Computed values

reaction Rh(C2H4)2(acac)* + O* → Rh(CH3C(O)CHC(CH2)O)(C2H4)2* + OH* on Rh(211) precovered with 7.9 O per nm², 1.78 nm² cell, acac: acetylacetonate by harmonic transition-state theory on RPBE//rev-vdW-DF2 (remark: the surface itself rearranges; the layer rearranges into a higher form than its reference, and a lower one may exist; the barrier may be too high, as the path starts above the reactants' lowest state; may be too fast, as any rise to the separated fragments isn't counted) => log10 of the forward rate constant in s⁻¹ (200 °C, per site at unit coverages) -17.3, log10 of the forward rate constant in s⁻¹ (300 °C, per site at unit coverages) -12.3, log10 of the forward rate constant in s⁻¹ (400 °C, per site at unit coverages) -8.7
reaction Al(CH3CH(CH2)CH3)2(Me-amd)* → Al(CH3CH(CH2)CH3)(Me-amd)* + CH3CH(CH2)CH3* on Al-terminated NiAl(100), Me-amd: N,N'-dimethylacetamidinate by harmonic transition-state theory on r2SCAN+rVV10//rev-vdW-DF2 (remark: the same calculation in rev-vdW-DF2 missed its lab check on barriers; the saddle is mainly another motion than the bond's breaking) => log10 of the forward rate constant in s⁻¹ (200 °C) 11.9, log10 of the forward rate constant in s⁻¹ (300 °C) 12.0, log10 of the forward rate constant in s⁻¹ (400 °C) 12.1, log10 of the backward rate constant in s⁻¹ (300 °C, per site at unit coverages) 3.1, log10 of the reaction probability per collision from the gas (300 °C) 0.0
NH2* → NH* + H* on the Sc/Si-terminated ScSi(010) surface (lattice constants c < a < b) by harmonic transition-state theory on RPBE//rev-vdW-DF2 => log10 of the forward rate constant in s⁻¹ (200 °C) -6.0, log10 of the forward rate constant in s⁻¹ (300 °C) -2.6, log10 of the forward rate constant in s⁻¹ (400 °C) -0.2, log10 of the backward rate constant in s⁻¹ (300 °C, per site at unit coverages) 2.5
the reaction NiCp(NO)* → Ni(Cp)* + NO* on Ni/Si-terminated NiSi(111) precovered with 2.6 H per nm², 1.16 nm² cell by harmonic transition-state theory on RPBE//rev-vdW-DF2 (remark: the layer rearranges into a higher form than its reference, and a lower one may exist; may be too fast, as any rise to the separated fragments isn't counted) => log10 of the forward rate constant in s⁻¹ (200 °C) 12.9, log10 of the forward rate constant in s⁻¹ (300 °C) 12.9, log10 of the forward rate constant in s⁻¹ (400 °C) 12.9, log10 of the reaction probability per collision from the gas (300 °C, if the layer doesn't block it) -0.9
cyclo[CCHCH(O)CHCH]* + O* → cyclo[CCCHCH(O)CH]* + OH* on Ir(100) by harmonic transition-state theory on r2SCAN+rVV10//rev-vdW-DF2 (remark: the same calculation in rev-vdW-DF2 missed its lab check on barriers) => log10 of the forward rate constant in s⁻¹ (200 °C, per site at unit coverages) 1.1, log10 of the forward rate constant in s⁻¹ (300 °C, per site at unit coverages) 3.2, log10 of the forward rate constant in s⁻¹ (400 °C, per site at unit coverages) 4.7, log10 of the backward rate constant in s⁻¹ (300 °C, per site at unit coverages) 1.9
reaction Mo(CH2CHCH2)Cp(CO)2* → Mo(CH2CHCH2)Cp(CO)* + CO* on Mo(321) precovered with 10.8 O per nm², 1.67 nm² cell by harmonic transition-state theory on r2SCAN+rVV10//rev-vdW-DF2 (remark: the same calculation in rev-vdW-DF2 missed its lab check on clean surfaces' barriers; an adsorbed state may be short-lived; it may split as it lands; the barrier may be far too high, as the path may not begin at the reactant's lowest pose; the saddle has no imaginary mode on a rigid slab; may be too fast, as any rise to the separated fragments isn't counted) => log10 of the forward rate constant in s⁻¹ (200 °C) -0.6, log10 of the forward rate constant in s⁻¹ (300 °C) 1.2, log10 of the forward rate constant in s⁻¹ (400 °C) 2.5
the reaction SiH4* + Cl* → SiH3* + HCl* on Si-terminated NbSi2(10-12) precovered with 9.1 Cl per nm², 1.53 nm² cell by harmonic transition-state theory on rev-vdW-DF2 (remark: this method missed its lab check on clean surfaces' barriers; the surface itself rearranges; an adsorbed state may be short-lived; the layer rearranges into a higher form than its reference, and a lower one may exist; the layer has a lower arrangement that the search missed; the barrier may be too high, as the path starts above the reactants' lowest state; the search may have missed a lower arrangement of the layer; may include a further rebuilding of the surface) => log10 of the forward rate constant in s⁻¹ (200 °C, per site at unit coverages) -18.0, log10 of the forward rate constant in s⁻¹ (300 °C, per site at unit coverages) -13.0, log10 of the forward rate constant in s⁻¹ (400 °C, per site at unit coverages) -9.4
scission of surface-bound Hf(NH3)Br3 into surface-bound HfBr3 and NH3 on the Hf/N termination of HfN(100) by harmonic transition-state theory on optB88-vdW//rev-vdW-DF2 (remark: the same calculation in rev-vdW-DF2 missed its lab check on barriers) => log10 of the forward rate constant in s⁻¹ (200 °C) 5.3, log10 of the forward rate constant in s⁻¹ (300 °C) 6.7, log10 of the forward rate constant in s⁻¹ (400 °C) 7.6
reaction Si2Cl6* → 2 SiCl3* on Co/Si-terminated CoSi(100) precovered with 0.6 iPr-dad per nm², 1.56 nm² cell, iPr-dad: 1,4-diisopropyl-1,4-diazabutadiene by harmonic transition-state theory on r2SCAN+rVV10//rev-vdW-DF2 (remark: the same calculation in rev-vdW-DF2 missed its lab check on clean surfaces' barriers; an adsorbed state may be short-lived; the saddle is mainly another motion than the bond's breaking; the slab's lower magnetic state isn't used; may be too fast, as any rise to the separated fragments isn't counted; further bonds break past the saddle) => log10 of the forward rate constant in s⁻¹ (200 °C) 10.4, log10 of the forward rate constant in s⁻¹ (300 °C) 10.9, log10 of the forward rate constant in s⁻¹ (400 °C) 11.3
Si2H6* dissociation into SiH3SiH2* and H* on Si-terminated TaSi2(10-12) with 15.7 preadsorbed F atoms per nm², 1.53 nm² cell by harmonic transition-state theory on RPBE//rev-vdW-DF2 (remark: the surface itself rearranges; the layer rearranges into a lower form than its reference; it may split as it lands; the layer has a lower arrangement that the search missed; counts from the reactant's rearranged layer; the search may have missed a lower arrangement of the layer; may include a further rebuilding of the surface; the reactant is unbound in this method, so this means little) => log10 of the forward rate constant in s⁻¹ (200 °C) 2.9, log10 of the forward rate constant in s⁻¹ (300 °C) 4.7, log10 of the forward rate constant in s⁻¹ (400 °C) 5.9
dissociation step Mo(NH2)I4(ad) → MoI4(ad) + NH2(ad) on β-Mo2N(001) with mixed Mo/N termination by harmonic transition-state theory on rev-vdW-DF2 (remark: this method missed its lab check on barriers; close to its periodic image, so may depend on the cell's size; only an estimate, as no saddle converged; a reactant or product has no intact minimum; further bonds break past the saddle) => log10 of the forward rate constant in s⁻¹ (200 °C) 6.0, log10 of the forward rate constant in s⁻¹ (300 °C) 7.3, log10 of the forward rate constant in s⁻¹ (400 °C) 8.3
reaction RhCl(CO)2* → RhCl(CO)* + CO* on Al/Rh-terminated RhAl(110) precovered with 3.0 CH3CH(CH2)CH3 per nm², 1.01 nm² cell by harmonic transition-state theory on optB88-vdW//rev-vdW-DF2 (remark: the same calculation in rev-vdW-DF2 missed its lab check on clean surfaces' barriers; may be too fast, as any rise to the separated fragments isn't counted) => log10 of the forward rate constant in s⁻¹ (200 °C) 10.1, log10 of the forward rate constant in s⁻¹ (300 °C) 10.7, log10 of the forward rate constant in s⁻¹ (400 °C) 11.1, log10 of the reaction probability per collision from the gas (300 °C, if the layer doesn't block it) 0.0
reaction Ti(Cp)* + H* → Ti* + CpH* on Si/Ti-terminated C54-TiSi2(131) (axes a < b < c) by harmonic transition-state theory on rev-vdW-DF2 (remark: this method missed its lab check on barriers; only an estimate, as no saddle converged) => log10 of the forward rate constant in s⁻¹ (200 °C, per site at unit coverages) -14.1, log10 of the forward rate constant in s⁻¹ (300 °C, per site at unit coverages) -9.2, log10 of the forward rate constant in s⁻¹ (400 °C, per site at unit coverages) -5.9, log10 of the backward rate constant in s⁻¹ (300 °C, per site at unit coverages) 5.3
the reaction MoH2Cp2* + H* → MoH2(Cp)* + CpH* on Si-terminated tetragonal MoSi2(112) precovered with 7.3 H per nm², 1.65 nm² cell by harmonic transition-state theory on optB88-vdW//rev-vdW-DF2 (remark: the same calculation in rev-vdW-DF2 missed its lab check on clean surfaces' barriers; the surface itself rearranges; the path may rise further; only an estimate, as no saddle converged; may be too fast, as any rise to the separated fragments isn't counted) => log10 of the forward rate constant in s⁻¹ (200 °C, per site at unit coverages) -4.9, log10 of the forward rate constant in s⁻¹ (300 °C, per site at unit coverages) -1.8, log10 of the forward rate constant in s⁻¹ (400 °C, per site at unit coverages) 0.3
SiH4* + Cl* → SiH3* + HCl* at the Si-terminated (111) facet of NiSi2 with 9.5 Cl per nm² already preadsorbed, 1.15 nm² cell by harmonic transition-state theory on optB88-vdW//rev-vdW-DF2 (remark: the same calculation in rev-vdW-DF2 missed its lab check on clean surfaces' barriers; the surface itself rearranges; the barrier may be too high, as the path starts above the reactants' lowest state; the layer rearranges into a higher form than its reference, and a lower one may exist) => log10 of the forward rate constant in s⁻¹ (200 °C, per site at unit coverages) -21.9, log10 of the forward rate constant in s⁻¹ (300 °C, per site at unit coverages) -16.3, log10 of the forward rate constant in s⁻¹ (400 °C, per site at unit coverages) -12.4
ring-opening step cyclo[C(CH3)(NCH3)N(CH3)Si]* -> SiC(CH3)(NCH3)2* on the Ni(111) surface by harmonic transition-state theory on r2SCAN+rVV10//rev-vdW-DF2 (remark: the same calculation in rev-vdW-DF2 missed its lab check on barriers; a bond is so stretched that an adsorbate may be little more than its pieces; probably too high; only an estimate, as no saddle converged; further bonds break past the saddle) => log10 of the forward rate constant in s⁻¹ (200 °C) -0.1, log10 of the forward rate constant in s⁻¹ (300 °C) 2.2, log10 of the forward rate constant in s⁻¹ (400 °C) 3.8